Relaxed structures from a DFT study of Cu at the coincidence interface of Rh(111) with Ti(0001)

They can include metastable forms and reference structures, such as a clean host or a free molecule. Learned potentials proposed many of the starting structures, and made any amorphous part.

A periodic cell (CuRh95Ti52), relaxed in r2SCAN with the first 29 atoms held:
148
Lattice="10.749 0 0 -5.3745 9.3089 0 -5.3745 3.103 22.1486" pbc="T T T"
Ti -4.969 7.659 18.939
Ti -3.785 2.795 19.011
Ti -0.864 3.446 18.991
Ti 2.001 4.011 18.991
Ti 4.849 4.749 19.002
Ti -2.893 5.594 19.023
Ti 0.08 6.21 18.991
Ti 2.954 6.893 19.023
Ti -1.983 8.308 19.002
Ti 0.976 9.065 19.011
Ti -7.024 9.92 19.002
Ti -4.219 10.489 19.023
Ti -1.349 11.116 19.011
Rh 0.406 4.556 21.026
Rh -6.277 6.887 21.047
Rh -3.647 6.912 21.047
Rh -4.983 9.177 21.047
Rh -2.258 4.454 21.055
Rh -4.87 4.568 21.092
Rh 3.139 4.638 21.051
Rh -1.033 6.882 21.051
Rh 1.65 6.914 21.055
Rh -7.695 9.118 21.092
Rh -2.342 9.29 21.092
Rh -6.264 11.456 21.051
Rh -3.549 11.609 21.055
Rh 0.303 9.237 21.178
Rh -8.971 11.435 21.178
Rh -0.864 11.614 21.178
Rh 1.775 0.653 1.22
Rh 4.452 0.663 1.199
Rh 7.128 0.699 1.2
Rh 9.817 0.719 1.222
Rh 0.417 3.005 1.193
Rh 3.091 2.981 1.19
Rh 5.758 3 1.199
Rh 8.446 3.018 1.191
Rh -0.946 5.321 1.193
Rh 1.743 5.345 1.193
Rh 4.398 5.319 1.221
Rh 7.086 5.323 1.22
Rh -2.252 7.634 1.222
Rh 0.426 7.672 1.19
Rh 3.101 7.697 1.22
Rh 5.779 7.661 1.261
Rh -0.938 2.245 3.393
Rh 1.749 2.226 3.395
Rh 4.431 2.221 3.387
Rh 7.118 2.239 3.387
Rh 3.078 4.55 3.392
Rh 5.763 4.549 3.394
Rh -2.286 4.558 3.396
Rh 0.404 4.557 3.395
Rh -3.625 6.877 3.406
Rh -0.926 6.875 3.393
Rh 1.75 6.887 3.396
Rh 4.428 6.887 3.406
Rh -4.964 9.217 3.405
Rh -2.267 9.201 3.394
Rh 0.415 9.211 3.387
Rh 3.093 9.229 3.394
Rh 0.418 1.457 5.579
Rh 3.104 1.46 5.578
Rh 5.779 1.454 5.577
Rh 8.468 1.452 5.577
Rh -0.935 3.773 5.586
Rh 1.751 3.791 5.585
Rh 4.436 3.786 5.576
Rh 7.119 3.768 5.579
Rh -2.288 6.095 5.578
Rh 0.395 6.108 5.585
Rh 3.082 6.121 5.579
Rh 5.774 6.104 5.573
Rh -3.62 8.435 5.572
Rh -0.943 8.436 5.576
Rh 1.737 8.445 5.578
Rh 4.433 8.443 5.573
Rh -3.62 5.286 7.748
Rh 4.407 5.35 7.743
Rh -2.282 7.624 7.741
Cu -4.972 7.66 7.686
Rh 3.048 7.68 7.748
Rh -6.285 10.005 7.743
Rh -3.59 10.016 7.747
Rh -2.26 2.992 7.783
Rh 0.428 3.015 7.783
Rh 3.094 3.032 7.783
Rh 5.766 3.009 7.777
Rh -0.942 5.308 7.783
Rh 1.729 5.348 7.783
Rh 0.381 7.648 7.782
Rh -0.937 9.974 7.776
Rh 1.756 9.998 7.777
Rh -3.714 6.838 9.887
Rh 4.432 6.985 9.893
Rh -4.887 9.164 9.887
Rh 5.691 4.558 10.026
Rh -2.24 9.136 10.025
Rh 3.133 9.292 10.026
Rh -0.841 2.199 10.069
Rh 1.84 2.232 10.081
Rh 4.457 2.206 10.07
Rh 7.089 2.225 10.071
Rh -2.328 4.478 10.084
Rh 0.405 4.558 10.093
Rh 3.071 4.659 10.068
Rh -1.018 6.816 10.067
Rh 1.698 6.963 10.082
Rh 0.413 9.243 10.07
Ti -2.137 2.219 12.099
Ti 0.739 2.901 12.134
Ti 3.703 3.516 12.098
Ti -4.051 4.35 12.123
Ti -1.187 5.092 12.135
Ti 1.675 5.664 12.133
Ti 4.57 6.315 12.074
Ti -3.197 7.271 12.071
Ti -0.338 7.924 12.099
Ti 2.467 8.51 12.122
Ti -5.516 9.377 12.073
Ti -2.561 10.103 12.123
Ti 0.411 10.758 12.176
Ti -4.965 7.656 14.322
Ti -3.734 2.666 14.429
Ti -0.861 3.368 14.388
Ti 2.07 4.045 14.386
Ti 4.938 4.75 14.4
Ti -2.909 5.54 14.373
Ti 0.02 6.246 14.387
Ti 2.923 6.932 14.373
Ti -2.027 8.375 14.4
Ti 0.847 9.085 14.428
Ti -7.059 9.841 14.4
Ti -4.161 10.495 14.373
Ti -1.258 11.217 14.428
Ti 0.795 2.86 16.736
Ti 3.724 3.571 16.739
Ti -4.128 4.367 16.71
Ti -1.255 5.064 16.736
Ti 1.678 5.739 16.736
Ti -6.196 6.442 16.685
Ti -3.303 7.202 16.685
Ti -0.401 7.92 16.74
Ti 2.512 8.575 16.708
Ti -5.407 9.328 16.686
Ti -2.54 10.03 16.708
Ti -7.479 11.48 16.74
Ti 0.405 10.761 16.769

A periodic cell (CuRh95Ti52), relaxed in r2SCAN with the first 29 atoms held:
148
Lattice="10.749 0 0 -5.3745 9.3089 0 -5.3745 3.103 22.1486" pbc="T T T"
Ti -4.969 7.659 18.939
Ti -3.785 2.795 19.011
Ti -0.864 3.446 18.991
Ti 2.001 4.011 18.991
Ti 4.849 4.749 19.002
Ti -2.893 5.594 19.023
Ti 0.08 6.21 18.991
Ti 2.954 6.893 19.023
Ti -1.983 8.308 19.002
Ti 0.976 9.065 19.011
Ti -7.024 9.92 19.002
Ti -4.219 10.489 19.023
Ti -1.349 11.116 19.011
Rh 0.406 4.556 21.026
Rh -6.277 6.887 21.047
Rh -3.647 6.912 21.047
Rh -4.983 9.177 21.047
Rh -2.258 4.454 21.055
Rh -4.87 4.568 21.092
Rh 3.139 4.638 21.051
Rh -1.033 6.882 21.051
Rh 1.65 6.914 21.055
Rh -7.695 9.118 21.092
Rh -2.342 9.29 21.092
Rh -6.264 11.456 21.051
Rh -3.549 11.609 21.055
Rh 0.303 9.237 21.178
Rh -8.971 11.435 21.178
Rh -0.864 11.614 21.178
Rh 1.776 0.657 1.222
Rh 4.455 0.669 1.192
Rh 7.125 0.705 1.193
Rh 9.817 0.721 1.222
Rh 0.418 3.01 1.191
Rh 3.092 2.985 1.189
Rh 5.756 2.998 1.199
Rh 8.45 3.019 1.2
Rh -0.945 5.327 1.192
Rh 1.742 5.35 1.193
Rh 4.397 5.324 1.222
Rh 7.087 5.33 1.226
Rh -2.251 7.64 1.223
Rh 0.426 7.678 1.192
Rh 3.1 7.703 1.22
Rh 5.778 7.665 1.258
Rh 1.751 2.231 3.394
Rh 4.432 2.23 3.386
Rh 7.117 2.244 3.388
Rh -0.939 2.252 3.391
Rh -2.286 4.564 3.395
Rh 0.405 4.564 3.395
Rh 3.077 4.556 3.393
Rh 5.762 4.556 3.394
Rh -3.623 6.88 3.402
Rh -0.926 6.884 3.394
Rh 1.749 6.894 3.395
Rh 4.425 6.893 3.405
Rh -4.962 9.226 3.403
Rh -2.271 9.21 3.397
Rh 0.412 9.218 3.389
Rh 3.093 9.234 3.396
Rh 0.42 1.468 5.577
Rh 3.098 1.468 5.585
Rh 5.774 1.465 5.577
Rh 8.47 1.466 5.574
Rh -0.937 3.78 5.582
Rh 1.751 3.792 5.586
Rh 4.432 3.79 5.578
Rh 7.12 3.775 5.581
Rh -2.287 6.102 5.575
Rh 0.393 6.116 5.585
Rh 3.077 6.128 5.577
Rh 5.776 6.113 5.566
Rh -3.619 8.448 5.572
Rh -0.947 8.446 5.582
Rh 1.733 8.454 5.581
Rh 4.434 8.457 5.57
Rh -3.633 5.309 7.747
Rh -4.975 7.662 7.707
Rh -6.278 10.008 7.743
Cu -3.572 10.017 7.743
Rh -2.258 3.006 7.777
Rh 0.427 3.033 7.774
Rh 5.761 3.017 7.777
Rh 3.095 3.057 7.779
Rh -0.938 5.319 7.779
Rh 1.734 5.357 7.781
Rh 4.41 5.373 7.754
Rh -2.288 7.63 7.751
Rh 0.382 7.659 7.781
Rh 3.063 7.695 7.752
Rh -0.929 9.985 7.779
Rh 1.757 10.012 7.777
Rh -3.694 6.839 9.938
Rh -4.836 9.231 9.887
Rh 1.845 2.235 10.048
Rh 5.689 4.566 10.028
Rh 4.414 7.021 9.962
Rh -2.216 9.143 10.024
Rh 3.131 9.322 10.025
Rh -0.835 2.212 10.054
Rh 4.457 2.213 10.069
Rh 7.089 2.243 10.067
Rh -2.329 4.492 10.064
Rh 0.412 4.568 10.095
Rh 3.078 4.681 10.069
Rh -1.008 6.822 10.065
Rh 1.703 6.975 10.066
Rh 0.431 9.256 10.074
Ti -2.13 2.202 12.094
Ti 0.742 2.889 12.113
Ti 3.702 3.508 12.091
Ti -4.039 4.338 12.119
Ti -1.187 5.085 12.127
Ti 1.673 5.66 12.13
Ti 4.592 6.296 12.11
Ti -3.205 7.275 12.118
Ti -0.346 7.928 12.094
Ti 2.47 8.488 12.113
Ti -5.538 9.315 12.058
Ti -2.569 10.096 12.107
Ti 0.417 10.756 12.176
Ti -4.97 7.657 14.342
Ti -3.73 2.661 14.428
Ti -0.855 3.363 14.382
Ti 2.068 4.036 14.377
Ti 4.945 4.729 14.406
Ti -2.911 5.522 14.382
Ti 0.014 6.243 14.382
Ti 2.918 6.923 14.379
Ti -2.017 8.38 14.409
Ti 0.852 9.076 14.426
Ti -7.062 9.829 14.396
Ti -4.166 10.484 14.361
Ti -1.264 11.209 14.424
Ti 0.797 2.856 16.734
Ti 3.722 3.568 16.739
Ti -4.128 4.363 16.714
Ti -1.254 5.06 16.736
Ti 1.673 5.735 16.736
Ti -6.197 6.436 16.689
Ti -3.298 7.198 16.688
Ti -0.397 7.917 16.741
Ti 2.514 8.574 16.709
Ti -5.409 9.333 16.685
Ti -2.545 10.029 16.707
Ti -7.48 11.478 16.739
Ti 0.402 10.757 16.767

A periodic cell (CuRh95Ti52), relaxed in r2SCAN with the first 29 atoms held:
148
Lattice="10.749 0 0 -5.3745 9.3089 0 -5.3745 3.103 22.1486" pbc="T T T"
Ti -4.969 7.659 18.939
Ti -3.785 2.795 19.011
Ti -0.864 3.446 18.991
Ti 2.001 4.011 18.991
Ti 4.849 4.749 19.002
Ti -2.893 5.594 19.023
Ti 0.08 6.21 18.991
Ti 2.954 6.893 19.023
Ti -1.983 8.308 19.002
Ti 0.976 9.065 19.011
Ti -7.024 9.92 19.002
Ti -4.219 10.489 19.023
Ti -1.349 11.116 19.011
Rh 0.406 4.556 21.026
Rh -6.277 6.887 21.047
Rh -3.647 6.912 21.047
Rh -4.983 9.177 21.047
Rh -2.258 4.454 21.055
Rh -4.87 4.568 21.092
Rh 3.139 4.638 21.051
Rh -1.033 6.882 21.051
Rh 1.65 6.914 21.055
Rh -7.695 9.118 21.092
Rh -2.342 9.29 21.092
Rh -6.264 11.456 21.051
Rh -3.549 11.609 21.055
Rh 0.303 9.237 21.178
Rh -8.971 11.435 21.178
Rh -0.864 11.614 21.178
Rh 1.775 0.655 1.219
Rh 4.452 0.667 1.193
Rh 7.119 0.7 1.201
Rh 9.817 0.716 1.229
Rh 0.417 3.007 1.192
Rh 3.09 2.983 1.19
Rh 5.755 2.998 1.192
Rh 8.442 3.022 1.197
Rh -0.948 5.323 1.192
Rh 1.741 5.347 1.193
Rh 4.397 5.321 1.222
Rh 7.082 5.324 1.218
Rh -2.255 7.637 1.226
Rh 0.423 7.673 1.191
Rh 3.098 7.699 1.22
Rh 5.777 7.661 1.258
Rh -0.942 2.25 3.391
Rh 1.747 2.23 3.393
Rh 4.428 2.224 3.388
Rh 7.114 2.24 3.388
Rh -2.29 4.558 3.391
Rh 0.401 4.561 3.395
Rh 3.075 4.552 3.392
Rh 5.761 4.553 3.396
Rh -3.624 6.878 3.405
Rh -0.932 6.878 3.394
Rh 1.744 6.888 3.396
Rh 4.423 6.887 3.405
Rh -4.968 9.223 3.402
Rh -2.272 9.202 3.395
Rh 0.41 9.214 3.389
Rh 3.089 9.23 3.397
Rh 0.414 1.461 5.574
Rh 3.1 1.46 5.578
Rh 5.775 1.455 5.575
Rh 8.465 1.459 5.579
Rh -0.943 3.78 5.583
Rh 1.747 3.792 5.583
Rh 4.43 3.789 5.578
Rh 7.121 3.773 5.58
Rh -2.289 6.102 5.585
Rh 0.385 6.114 5.589
Rh 3.074 6.122 5.578
Rh 5.775 6.107 5.573
Rh -3.62 8.435 5.569
Rh -0.95 8.435 5.581
Rh 1.728 8.45 5.58
Rh 4.43 8.45 5.565
Cu -2.299 7.627 7.749
Rh -4.98 7.662 7.713
Rh 3.055 7.689 7.748
Rh -6.28 10.001 7.749
Rh -3.597 10.011 7.742
Rh -2.265 3.001 7.779
Rh 0.421 3.019 7.776
Rh 3.09 3.035 7.78
Rh 5.765 3.01 7.779
Rh -3.64 5.293 7.751
Rh -0.939 5.31 7.778
Rh 1.723 5.351 7.78
Rh 4.406 5.363 7.755
Rh 0.38 7.65 7.777
Rh -0.938 9.989 7.769
Rh 1.745 10.001 7.777
Rh -3.706 6.816 9.925
Rh -4.877 9.187 9.936
Rh 5.672 4.543 10.039
Rh 4.39 6.991 9.952
Rh -2.245 9.109 9.976
Rh 3.119 9.309 10.024
Rh -0.847 2.203 10.058
Rh 1.835 2.232 10.059
Rh 4.446 2.199 10.071
Rh 7.077 2.227 10.069
Rh -2.337 4.483 10.069
Rh 0.404 4.557 10.097
Rh 3.065 4.656 10.06
Rh -1.041 6.816 10.056
Rh 1.687 6.962 10.071
Rh 0.397 9.24 10.071
Ti -2.132 2.208 12.095
Ti 0.746 2.889 12.127
Ti 3.714 3.509 12.096
Ti -4.029 4.345 12.119
Ti -1.173 5.091 12.125
Ti 1.691 5.657 12.129
Ti 4.615 6.305 12.104
Ti -3.202 7.286 12.088
Ti -0.33 7.911 12.091
Ti 2.476 8.489 12.113
Ti -5.523 9.345 12.111
Ti -2.555 10.101 12.078
Ti 0.426 10.752 12.178
Ti -3.725 2.667 14.43
Ti -0.851 3.362 14.382
Ti 2.076 4.044 14.383
Ti 4.951 4.735 14.407
Ti -2.896 5.535 14.374
Ti 0.03 6.241 14.381
Ti 2.933 6.931 14.375
Ti -4.956 7.646 14.351
Ti -2.015 8.387 14.392
Ti 0.859 9.076 14.428
Ti -7.066 9.84 14.406
Ti -4.139 10.49 14.369
Ti -1.255 11.205 14.421
Ti 0.799 2.858 16.735
Ti 3.726 3.566 16.739
Ti -4.124 4.369 16.711
Ti -1.251 5.058 16.736
Ti 1.68 5.739 16.736
Ti -6.198 6.435 16.69
Ti -3.29 7.2 16.686
Ti -0.399 7.92 16.739
Ti 2.517 8.572 16.709
Ti -5.406 9.333 16.687
Ti -2.536 10.027 16.707
Ti -7.478 11.48 16.741
Ti 0.407 10.76 16.767

A periodic cell (CuRh95Ti52), relaxed in r2SCAN with the first 29 atoms held:
148
Lattice="10.749 0 0 -5.3745 9.3089 0 -5.3745 3.103 22.1486" pbc="T T T"
Ti -4.969 7.659 18.939
Ti -3.785 2.795 19.011
Ti -0.864 3.446 18.991
Ti 2.001 4.011 18.991
Ti 4.849 4.749 19.002
Ti -2.893 5.594 19.023
Ti 0.08 6.21 18.991
Ti 2.954 6.893 19.023
Ti -1.983 8.308 19.002
Ti 0.976 9.065 19.011
Ti -7.024 9.92 19.002
Ti -4.219 10.489 19.023
Ti -1.349 11.116 19.011
Rh 0.406 4.556 21.026
Rh -6.277 6.887 21.047
Rh -3.647 6.912 21.047
Rh -4.983 9.177 21.047
Rh -2.258 4.454 21.055
Rh -4.87 4.568 21.092
Rh 3.139 4.638 21.051
Rh -1.033 6.882 21.051
Rh 1.65 6.914 21.055
Rh -7.695 9.118 21.092
Rh -2.342 9.29 21.092
Rh -6.264 11.456 21.051
Rh -3.549 11.609 21.055
Rh 0.303 9.237 21.178
Rh -8.971 11.435 21.178
Rh -0.864 11.614 21.178
Rh 1.779 0.655 1.218
Rh 4.457 0.667 1.193
Rh 7.126 0.704 1.193
Rh 9.818 0.722 1.229
Rh 0.421 3.006 1.19
Rh 3.095 2.982 1.19
Rh 5.76 2.997 1.193
Rh 8.446 3.019 1.19
Rh -0.945 5.323 1.195
Rh 1.744 5.346 1.191
Rh 4.401 5.319 1.222
Rh 7.087 5.322 1.219
Rh -2.25 7.637 1.222
Rh 0.427 7.676 1.19
Rh 3.099 7.696 1.228
Rh 5.784 7.66 1.264
Rh -0.934 2.247 3.39
Rh 1.754 2.23 3.395
Rh 4.435 2.224 3.388
Rh 7.122 2.241 3.387
Rh -2.28 4.56 3.393
Rh 0.406 4.56 3.394
Rh 3.08 4.551 3.392
Rh 5.768 4.551 3.396
Rh -3.621 6.877 3.401
Rh -0.923 6.876 3.39
Rh 1.753 6.891 3.392
Rh 4.429 6.888 3.404
Rh -4.96 9.222 3.403
Rh -2.264 9.203 3.395
Rh 0.417 9.214 3.388
Rh 3.096 9.233 3.395
Rh 0.419 1.466 5.574
Rh 3.108 1.464 5.578
Rh 5.785 1.458 5.577
Rh 8.476 1.461 5.577
Rh -0.932 3.786 5.592
Rh 1.75 3.796 5.586
Rh 4.438 3.789 5.578
Rh 7.132 3.773 5.582
Rh -2.274 6.094 5.578
Rh 0.395 6.108 5.586
Rh 3.079 6.124 5.574
Rh 5.779 6.107 5.564
Rh -3.614 8.434 5.565
Rh -0.935 8.43 5.578
Rh 1.741 8.444 5.577
Rh 4.435 8.448 5.569
Rh -3.63 5.299 7.742
Rh -2.286 7.632 7.744
Rh -4.963 7.66 7.711
Rh 3.064 7.686 7.747
Rh -6.272 10.006 7.75
Rh -3.587 10.005 7.748
Rh -2.262 2.998 7.78
Rh 0.434 3.015 7.773
Rh 3.096 3.035 7.782
Rh 5.774 3.009 7.78
Cu -0.941 5.309 7.79
Rh 1.735 5.343 7.775
Rh 4.411 5.362 7.751
Rh 0.388 7.65 7.772
Rh -0.93 9.977 7.778
Rh 1.76 10 7.777
Rh -3.684 6.816 9.928
Rh 4.413 6.99 9.946
Rh -4.861 9.19 9.941
Rh 5.684 4.554 10.028
Rh -0.999 6.802 10.039
Rh -2.21 9.133 10.025
Rh 3.135 9.307 10.023
Rh -0.838 2.209 10.062
Rh 1.85 2.23 10.066
Rh 4.464 2.206 10.066
Rh 7.092 2.231 10.075
Rh -2.328 4.488 10.065
Rh 0.401 4.561 10.092
Rh 3.073 4.658 10.066
Rh 1.701 6.962 10.06
Rh 0.429 9.249 10.07
Ti -2.137 2.204 12.097
Ti 0.738 2.904 12.12
Ti 3.707 3.514 12.095
Ti -4.037 4.339 12.111
Ti -1.193 5.092 12.116
Ti 1.675 5.664 12.127
Ti 4.592 6.31 12.112
Ti -3.232 7.297 12.106
Ti -0.362 7.922 12.078
Ti 2.457 8.494 12.114
Ti -5.54 9.347 12.108
Ti -2.583 10.108 12.112
Ti 0.405 10.746 12.178
Ti -3.736 2.666 14.426
Ti -0.861 3.369 14.379
Ti 2.068 4.045 14.38
Ti 4.946 4.737 14.404
Ti -2.912 5.532 14.374
Ti 0.012 6.244 14.375
Ti 2.918 6.933 14.378
Ti -4.969 7.658 14.353
Ti -2.023 8.384 14.401
Ti 0.844 9.072 14.424
Ti -7.078 9.837 14.406
Ti -4.166 10.499 14.375
Ti -1.267 11.214 14.427
Ti 0.795 2.862 16.735
Ti 3.722 3.569 16.74
Ti -4.128 4.367 16.711
Ti -1.255 5.062 16.736
Ti 1.673 5.739 16.735
Ti -6.202 6.435 16.691
Ti -3.295 7.199 16.688
Ti -0.401 7.92 16.738
Ti 2.512 8.574 16.711
Ti -5.412 9.335 16.69
Ti -2.543 10.027 16.708
Ti -7.481 11.483 16.74
Ti 0.404 10.76 16.767

A periodic cell (CuRh95Ti52), relaxed in r2SCAN with the first 29 atoms held:
148
Lattice="10.749 0 0 -5.3745 9.3089 0 -5.3745 3.103 22.1486" pbc="T T T"
Ti -4.969 7.659 18.939
Ti -3.785 2.795 19.011
Ti -0.864 3.446 18.991
Ti 2.001 4.011 18.991
Ti 4.849 4.749 19.002
Ti -2.893 5.594 19.023
Ti 0.08 6.21 18.991
Ti 2.954 6.893 19.023
Ti -1.983 8.308 19.002
Ti 0.976 9.065 19.011
Ti -7.024 9.92 19.002
Ti -4.219 10.489 19.023
Ti -1.349 11.116 19.011
Rh 0.406 4.556 21.026
Rh -6.277 6.887 21.047
Rh -3.647 6.912 21.047
Rh -4.983 9.177 21.047
Rh -2.258 4.454 21.055
Rh -4.87 4.568 21.092
Rh 3.139 4.638 21.051
Rh -1.033 6.882 21.051
Rh 1.65 6.914 21.055
Rh -7.695 9.118 21.092
Rh -2.342 9.29 21.092
Rh -6.264 11.456 21.051
Rh -3.549 11.609 21.055
Rh 0.303 9.237 21.178
Rh -8.971 11.435 21.178
Rh -0.864 11.614 21.178
Rh 1.776 0.651 1.226
Rh 4.453 0.666 1.192
Rh 7.122 0.703 1.192
Rh 9.811 0.716 1.23
Rh 0.415 3.01 1.2
Rh 3.091 2.982 1.189
Rh 5.756 2.997 1.192
Rh 8.441 3.018 1.19
Rh -0.949 5.322 1.191
Rh 1.741 5.347 1.19
Rh 4.396 5.32 1.222
Rh 7.083 5.323 1.22
Rh -2.255 7.635 1.222
Rh 0.423 7.674 1.194
Rh 3.099 7.699 1.219
Rh 5.777 7.66 1.258
Rh -0.942 2.248 3.392
Rh 1.749 2.228 3.394
Rh 4.43 2.223 3.388
Rh 7.114 2.239 3.388
Rh -2.289 4.559 3.394
Rh 0.402 4.558 3.391
Rh 3.075 4.552 3.392
Rh 5.761 4.551 3.394
Rh -3.625 6.875 3.404
Rh -0.927 6.878 3.391
Rh 1.745 6.889 3.393
Rh 4.421 6.886 3.405
Rh -4.967 9.219 3.405
Rh -2.272 9.202 3.395
Rh 0.41 9.211 3.387
Rh 3.09 9.231 3.393
Rh 0.416 1.464 5.578
Rh 3.101 1.46 5.577
Rh 5.774 1.45 5.578
Rh 8.465 1.455 5.574
Rh -0.936 3.779 5.581
Rh 1.744 3.793 5.58
Rh 4.427 3.786 5.577
Rh 7.118 3.769 5.579
Rh -2.282 6.097 5.58
Rh 0.391 6.117 5.588
Rh 3.067 6.124 5.58
Rh 5.768 6.104 5.568
Rh -3.618 8.437 5.567
Rh -0.938 8.431 5.582
Rh 1.727 8.444 5.581
Rh 4.423 8.45 5.566
Rh -2.306 7.621 7.748
Rh -4.981 7.663 7.713
Rh 3.054 7.686 7.745
Rh -6.288 10.002 7.747
Rh -3.591 9.999 7.744
Rh -2.266 2.999 7.779
Rh 0.419 3.023 7.774
Rh 3.083 3.034 7.78
Rh 5.759 3.01 7.778
Rh -3.638 5.298 7.751
Rh -0.951 5.311 7.775
Rh 1.725 5.351 7.773
Rh 4.4 5.364 7.754
Cu 0.368 7.662 7.795
Rh -0.937 9.981 7.776
Rh 1.753 10.01 7.771
Rh -3.715 6.813 9.945
Rh -4.881 9.192 9.93
Rh 5.676 4.551 10.026
Rh 4.388 6.993 9.956
Rh -2.228 9.132 10.022
Rh 3.111 9.303 10.019
Rh -0.85 2.203 10.058
Rh 1.836 2.23 10.059
Rh 4.45 2.209 10.066
Rh 7.081 2.234 10.068
Rh -2.339 4.48 10.069
Rh 0.397 4.564 10.083
Rh 3.062 4.66 10.063
Rh -1.021 6.815 10.061
Rh 1.664 6.97 10.057
Rh 0.41 9.245 10.066
Ti -2.133 2.208 12.096
Ti 0.737 2.899 12.12
Ti 3.716 3.515 12.091
Ti -4.034 4.347 12.119
Ti -1.183 5.094 12.124
Ti 1.694 5.668 12.114
Ti 4.615 6.31 12.11
Ti -3.201 7.293 12.106
Ti -0.332 7.921 12.086
Ti 2.479 8.489 12.118
Ti -5.527 9.344 12.104
Ti -2.568 10.11 12.114
Ti 0.417 10.744 12.163
Ti -3.73 2.662 14.426
Ti -0.856 3.367 14.38
Ti 2.074 4.045 14.377
Ti 4.95 4.738 14.408
Ti -2.902 5.534 14.377
Ti 0.028 6.243 14.376
Ti 2.927 6.928 14.377
Ti -4.958 7.656 14.35
Ti -2.013 8.383 14.405
Ti 0.853 9.082 14.423
Ti -7.062 9.837 14.406
Ti -4.156 10.497 14.374
Ti -1.253 11.214 14.424
Ti 0.798 2.86 16.735
Ti 3.723 3.568 16.738
Ti -4.125 4.365 16.712
Ti -1.251 5.062 16.736
Ti 1.678 5.736 16.735
Ti -6.197 6.436 16.69
Ti -3.292 7.199 16.689
Ti -0.396 7.918 16.739
Ti 2.515 8.573 16.71
Ti -5.407 9.334 16.689
Ti -2.538 10.028 16.709
Ti -7.478 11.481 16.74
Ti 0.407 10.759 16.766

A periodic cell (CuRh96Ti52), relaxed in r2SCAN with the first 29 atoms held:
149
Lattice="10.749 0 0 -5.3745 9.3089 0 -5.3745 3.103 22.1486" pbc="T T T"
Ti -4.969 7.659 18.939
Ti -3.785 2.795 19.011
Ti -0.864 3.446 18.991
Ti 2.001 4.011 18.991
Ti 4.849 4.749 19.002
Ti -2.893 5.594 19.023
Ti 0.08 6.21 18.991
Ti 2.954 6.893 19.023
Ti -1.983 8.308 19.002
Ti 0.976 9.065 19.011
Ti -7.024 9.92 19.002
Ti -4.219 10.489 19.023
Ti -1.349 11.116 19.011
Rh 0.406 4.556 21.026
Rh -6.277 6.887 21.047
Rh -3.647 6.912 21.047
Rh -4.983 9.177 21.047
Rh -2.258 4.454 21.055
Rh -4.87 4.568 21.092
Rh 3.139 4.638 21.051
Rh -1.033 6.882 21.051
Rh 1.65 6.914 21.055
Rh -7.695 9.118 21.092
Rh -2.342 9.29 21.092
Rh -6.264 11.456 21.051
Rh -3.549 11.609 21.055
Rh 0.303 9.237 21.178
Rh -8.971 11.435 21.178
Rh -0.864 11.614 21.178
Rh 1.765 0.657 1.212
Rh 4.444 0.669 1.185
Rh 7.112 0.708 1.187
Rh 9.803 0.722 1.214
Rh 0.406 3.01 1.188
Rh 3.081 2.986 1.181
Rh 5.744 2.999 1.181
Rh 8.431 3.022 1.183
Rh -0.957 5.325 1.187
Rh 4.386 5.323 1.213
Rh 7.073 5.324 1.213
Rh 1.731 5.351 1.188
Rh -2.263 7.638 1.217
Rh 0.414 7.677 1.185
Rh 3.087 7.703 1.213
Rh 5.767 7.665 1.251
Rh 1.731 2.236 3.38
Rh 4.413 2.231 3.374
Rh 7.096 2.247 3.377
Rh -0.958 2.256 3.378
Rh -2.305 4.566 3.384
Rh 0.385 4.566 3.386
Rh 3.057 4.556 3.379
Rh 5.743 4.556 3.382
Rh -3.641 6.88 3.389
Rh -0.945 6.882 3.383
Rh 1.729 6.895 3.385
Rh 4.405 6.892 3.388
Rh -4.983 9.227 3.387
Rh -2.287 9.207 3.381
Rh 0.393 9.219 3.377
Rh 3.072 9.237 3.38
Rh 0.393 1.474 5.55
Rh 8.435 1.472 5.55
Rh 5.745 6.102 5.54
Rh -3.645 8.44 5.543
Rh 4.4 8.457 5.541
Rh 3.084 1.473 5.553
Rh 5.748 1.465 5.56
Rh -0.96 3.787 5.573
Rh 1.729 3.8 5.574
Rh 4.406 3.793 5.566
Rh 7.092 3.778 5.566
Rh -2.311 6.102 5.567
Rh 0.371 6.12 5.575
Rh 3.052 6.13 5.563
Rh -0.967 8.442 5.566
Rh 1.707 8.457 5.565
Rh -3.67 5.311 7.738
Rh 4.376 5.366 7.739
Rh -5.01 7.643 7.662
Rh -2.336 7.638 7.737
Rh 3.023 7.706 7.737
Rh -6.335 10.025 7.689
Rh -3.612 10.013 7.69
Rh -2.303 3.017 7.764
Rh 0.391 3.027 7.762
Rh 3.058 3.036 7.773
Rh 5.732 3.018 7.77
Rh -0.976 5.332 7.762
Rh 1.7 5.365 7.766
Rh 0.348 7.665 7.774
Rh -0.972 9.982 7.767
Rh 1.711 10.021 7.758
Cu -4.895 9.17 9.624
Rh 4.359 7.024 9.919
Rh -0.886 2.238 10.011
Rh 1.777 2.194 10.038
Rh 4.416 2.201 10.039
Rh 0.395 4.585 10.048
Rh 5.639 4.558 10.036
Rh -3.759 6.83 9.963
Rh -2.31 9.137 10.04
Rh 3.098 9.324 9.96
Rh 7.06 2.254 10.075
Rh -2.371 4.516 10.059
Rh 3.033 4.68 10.053
Rh -1.056 6.857 10.055
Rh 1.656 6.989 10.083
Rh 0.371 9.263 10.082
Ti -5.56 9.699 11.793
Ti 3.735 3.487 12.029
Ti -1.049 5.129 12.024
Ti -2.155 2.34 12.127
Ti 0.816 2.998 12.085
Ti -4.021 4.431 12.123
Ti 4.64 6.36 12.064
Ti -3.143 7.287 12.086
Ti -0.304 7.951 12.136
Ti 2.56 8.523 12.101
Ti -2.522 10.112 12.116
Ti 1.812 5.723 12.179
Ti 0.479 10.794 12.196
Rh -5.175 8.422 13.691
Ti -2.416 5.47 14.348
Ti -0.738 3.369 14.358
Ti 2.094 3.999 14.387
Ti 4.691 4.529 14.384
Ti 0.161 6.233 14.379
Ti 3.065 7.041 14.441
Ti -2.112 8.393 14.438
Ti 0.913 9.1 14.418
Ti -7.139 9.926 14.376
Ti -4.073 10.579 14.382
Ti -1.252 11.139 14.418
Ti -3.723 2.772 14.462
Ti -4.543 6.265 14.462
Ti -5.387 9.231 16.56
Ti -4.126 4.466 16.732
Ti 1.709 5.731 16.74
Ti -6.212 6.395 16.736
Ti -3.237 7.198 16.744
Ti -0.385 7.925 16.715
Ti 2.494 8.603 16.736
Ti -2.502 10.042 16.744
Ti -7.444 11.52 16.747
Ti 0.79 2.848 16.758
Ti 3.729 3.522 16.79
Ti -1.195 5.043 16.788
Ti 0.42 10.778 16.756
